Computed values

Q: What does r2SCAN+D3(BJ) give for In$_4$GaP$_4$As (100) in Imm2 (film 8.2 angstroms in thickness)?
A: The VBM depth below vacuum is 5.27 eV.

Task: estimate the DFT (r2SCAN) result for ordered PbS$_{0.8}$Te$_{0.2}$ (100) in Immm (film 8.5 angstroms in thickness).
Answer: electron affinity 3.37 eV

Task: estimate the rev-vdW-DF2 result for a (010)-oriented slab of PdNi$_2$P (approximately 8 Å thick, indexed in the unit cell of the ordered structure).
Answer: DOS within ~0.2 eV of E$_F$ 0.643 states/eV per atom

Task: estimate the hybrid DFT (HSE06) result for Ca$_2$MgO$_3$ in Immm.
Answer: computed bandgap 5.85 eV

Q: What does PBEsol+SOC give for InAl$_2$AsSb$_2$ in Imm2 (remark: doubtful: it includes the strain energy of another functional's geometry)?
A: The heat of formation is -0.17 eV per atom.

Task: estimate the SCAN+rVV10 result for the $\mathrm{V_{Te}}^{0}$ defect (next to 2 Nb and 1 Re) in NbReS$_2$Te$_2$ in Imm2 (36-atom host supercell).
Answer: DOS within ~0.4 eV of E$_F$ 0.484 states/eV per atom

Q: What does DFT (r2SCAN) give for TiVO4 in P-1?
A: The largest local magnetic moment (spin contribution) is 0.767 μB.

Q: What does DFT-PBEsol give for LiCaSb in Pnma?
A: The median of the energy distribution of optical transitions is 3.058 eV.

Q: What does PET-OMat-S+D3(BJ) (machine-learned potential) give for HgIn$_2$PbICl$_3$ in Cm?
A: The heat of formation is -0.95 eV per atom.

Task: estimate the DFT-PBEsol result for HfVAu$_4$ (101) in P4/mmm (film 6.4 angstroms in thickness).
Answer: vacuum work function 4.78 eV

Q: What does HSE12 give for In$_2$AlAsSb$_2$ in P1?
A: The strong-absorption edge at α = 10 × 10⁴ cm⁻¹ is 2.123 eV, the spectral reflectance at 589 nm is 36.10 %, the extinction coefficient at 589 nm is 0.454, the refractive index at 193 nm is 1.149 and the extinction coefficient at 193 nm is 2.591.

Q: What does DFT-PBEsol give for Na$_2$AgBi$_3$ZrS$_8$ in C2/m?
A: The heat of formation is -0.79 eV per atom.